First-principles data

At the DFT (PBEsol) level, CdLi2SiS2Se2 (space group C2) (remark: without LO-TO splitting) shows a maximum zone-center phonon frequency (no LO-TO splitting) of 510 cm-1. According to DFT (PBEsol), CuAuPd6 (space group P4/mmm) (under uniaxial strain of +2.4% in the [001] direction) has a calculated bandgap of 0.00 eV. According to rev-vdW-DF2, SrAg2SeTe (space group P3m1) (+3% biaxial strain in the (10-10) plane) has a strain energy per atom of 10.03 meV per atom and an average of the two in-plane principal stresses (tension taken as positive) of 1.906 GPa. At the hybrid DFT (HSE06) level, Al3B2P3As2 (space group R3m) shows a calculated minimum direct energy gap of 1.412 eV. According to r²SCAN+rVV10, C20H8Br2Mn2O8S2 (space group P-1) has a ΔHf of -0.38 eV/atom. According to DFT (r2SCAN), Ag2BaGe2 (space group I4/mmm) has a density of states N(E) averaged over approximately EF ± 0.2 eV of 0.352 states/eV per atom. At the rVV10 level, C10H10I4N2Pt (space group C2/m) shows a conduction-band effective mass of 3.09 m_e. At the r²SCAN+rVV10 level, MoTiS3Se (space group R3m) shows a ΔHf of -1.17 eV/atom. In experiments on Co0.25Ni0.75 (alloy, fcc, Fm-3m), the saturation moment per atom is 0.876 μB (298 K). According to hybrid DFT (HSE06), Ni3Co (space group P-6m2) has a net magnetization of 1.11 μB/atom. At the DFT (PBEsol) level, Hg3Sc2Sb4 (space group P-43m) (under uniaxial strain of +1.2% in the [110] direction) shows a cell volume per atom of 31.1 Å3/atom. According to DFT (r2SCAN), MnTeS2 (space group R-3m) ((0001) plane strained biaxially by +2%, remaining dimensions unchanged) has a net magnetization of 1.07 μB/atom. At the HSE06+D3(BJ) level, Pt4TaS7Se3 (space group P3m1) (sheared by +4.5% between the [1-100] and [0001] axes) shows a density of states N(E) averaged over approximately EF ± 0.4 eV of 0.117 states/eV per atom.